Calculated properties

## Mo2S4V in C2/m
r2SCAN results
theoretical density: 5.32 g/cm³
E_hull (compound itself excluded from the hull): 21 meV per atom
cohesive energy: 4.95 eV atom⁻¹

## N2TeTh2 in P-3m1
r2SCAN+rVV10 results
theoretical density: 9.45 g/cm³
E_hull (compound itself excluded from the hull): 83 meV per atom
cohesive energy: 6.99 eV atom⁻¹
expt.: N2TeTh2 (U2N2Sb type, I4/mmm): density 9.44 g/cm³ (X-ray density, X-ray diffraction)

## W12HgC11 in P-6m2
r2SCAN results
theoretical density: 15.91 g/cm³
E_hull (compound itself excluded from the hull): 60 meV per atom
cohesive energy: 7.60 eV atom⁻¹
electronic DOS g(EF): 0.15 per eV per atom

## Pt2Re in I4/mmm
PBE results
theoretical density: 20.87 g/cm³
E_hull (compound itself excluded from the hull): -29 meV per atom
cohesive energy: 6.44 eV atom⁻¹
electronic DOS g(EF): 0.89 per eV per atom

## Ir4Ra3Sn4 in I-43m
r2SCAN+rVV10 results
theoretical density: 11.16 g/cm³
cohesive energy: 4.90 eV atom⁻¹
electronic DOS g(EF): 0.679 per eV per atom

## AsCa2Cl in I4_1/amd
r2SCAN+rVV10 results
theoretical density: 3.07 g/cm³
cohesive energy: 4.18 eV atom⁻¹

## O6PaRe in Fd-3m
r2SCAN results
theoretical density: 7.10 g/cm³
cohesive energy: 6.45 eV atom⁻¹

## NaPd2Sr2 in Immm
r2SCAN results
theoretical density: 5.07 g/cm³
E_hull (compound itself excluded from the hull): 67 meV per atom
cohesive energy: 2.99 eV atom⁻¹
electronic DOS g(EF): 0.38 per eV per atom